Simulation summary

formula, symmetry, case, theory, remark, result
BiAgSr, P6_3/mmc, -, MACE-MPA-0+D3(BJ) (machine-learned potential), -, lowest zone-centre optic mode frequency (negative when imaginary) -36.24 1/cm
MgSiO3 post-perovskite, Cmcm, -1% [010] uniaxial strain, SCAN+rVV10, -, strain energy 1.174 meV atom⁻¹; axial stress under uniaxial loading (tensile positive) -4.267 GPa
AuBa2As, R3m, -, HSE06 hybrid DFT, -, computed lowest direct band-gap energy E_dir 1.193 eV
Cu5Nb, Cmmm, -, r2SCAN+rVV10, -, average volume per atom 12.5 Å3/atom
KLi2BiS4, I-42m, -, HSE06 hybrid DFT, -, heat of formation -0.82 eV atom⁻¹
Sr2KAsO, P4/mmm, -, WC, -, computed band gap 0.57 eV
KGa2F7, Cmmm, -, r2SCAN meta-GGA, -, average volume per atom 12.1 Å3/atom
PdSb2, Pnnm, +1.2% [010] uniaxial strain, r2SCAN meta-GGA, without LO-TO splitting, ω_max(Γ) 195 1/cm
AgNb2C, R-3m, -, SevenNet-0 (machine-learned potential), -, lowest zone-centre optic mode frequency (negative when imaginary) 69.17 1/cm
SnPb2S3, Immm, "+1.5% biaxial strain parallel to (010), zero out-of-plane strain", HSE06 hybrid DFT, -, computed lowest direct band-gap energy E_dir 0.497 eV; strain energy 5.348 meV atom⁻¹; mean in-plane stress σ∥ (positive = tensile) 2.106 GPa
TeS2, C2, -, r2SCAN+D3(BJ), doubtful: it relaxed to a cell whose proportions differ from the given one's by over 8%, average volume per atom 27.1 Å3/atom
Cu2SrSiS4, I-42m, -, HSE06 hybrid DFT, doubtful, effective mass of electrons 0.48 m_0